Simulation summary

ordered GeS₁.₇₅Te₀.₂₅ (space group Pm, no. 6), in the Hf₄S₇Te lattice
functional: vdW-DF3-opt1
density of electronic states g(E) within roughly 0.4 eV on either side of the Fermi level: 0.245 states/eV per atom

Hf₂SnSe₄Te₂ (space group P3m1, no. 156)
functional: rVV10
remark: without LO-TO splitting
highest-frequency Γ mode without LO–TO splitting: 207 cm⁻¹